Formula & Space group & Case & Functional & Remark & Result \\
\hline
ordered Hf$_{0.5}$Zr$_{0.5}$O$_{2}$ & No. 166 & - & DFT-PBE & - & ΔH$_{f}$ -3.39 eV per atom \\
Ca$_{2}$TiSnO$_{6}$ & No. 225 & - & MACE-MPA-0 (machine-learned potential) & doubtful: the cell is unstable against strain in DFT & C$_{11}$ 310.5 GPa; C$_{12}$ 93.37 GPa; C$_{44}$ -316.1 GPa \\
Ga$_{2}$PBr & - & 2D slab & DFT-PBEsol & - & avg. NN distance r$_{NN}$ 2.441 angstrom; separation of the outermost nuclei along the surface normal 8.729 angstrom; lattice constant a 3.593 angstrom; lattice constant b 4.898 angstrom; d$_{avg}$ (Ga site to first-shell neighbours) 2.502 angstrom \\
TiOF & R-3m & -0.5% biaxial strain in the (0001) plane & DFT-PBEsol & - & volume 9.9 Å3/atom \\
magnesite (MgCO$_{3}$) & No. 167 & (0001) biaxial strain, ε$_{∥}$ = +3%, ε$_{⊥}$ = 0 & optB88-vdW & - & elastic strain energy 16.41 meV per atom; mean in-plane stress σ$_{∥}$ (positive = tensile) 8.559 GPa \\
PbZn$_{3}$Se$_{2}$Te$_{2}$ & No. 8 & - & DFT-PBEsol & - & harmonic mean of the directional hole effective masses 0.568 m_e \\
PbSnSe$_{2}$ & No. 123 & - & DFT (LDA) & doubtful & C$_{44}$ 20.94 GPa; ν$_{VRH}$ 0.251; longitudinal sound speed in the polycrystalline material 3.737 km s⁻¹; isotropic aggregate V$_{S}$ 2.155 km s⁻¹; elastic-constant Debye temperature T$_{D}$ 239.2 K \\
ordered Ta$_{0.5}$Nb$_{0.5}$P & No. 187 & at 3 GPa & WC & - & volume 15.7 Å3/atom \\
TaAl$_{2}$ & No. 225 & - & PET-OMat-S (machine-learned potential) & - & volume 20.6 Å3/atom \\
RbCoS$_{2}$O$_{8}$ & No. 12 & - & DFT-r2SCAN & - & net spin moment 0.00 Bohr magnetons per atom \\
ZrMoCoSi2 & I-4m2 & +1% biaxial strain in the (001) plane, other dimensions held & MACE-MPA-0 (machine-learned potential) & - & elastic strain energy 3.381 meV per atom; mean in-plane stress σ$_{∥}$ (positive = tensile) 3.470 GPa \\
ordered InTe$_{0.5}$Se$_{0.5}$ & No. 8 & uniaxial strain ∥ [100]: -1.6% & PBE+D4 & - & calculated bandgap energy 0.28 eV \\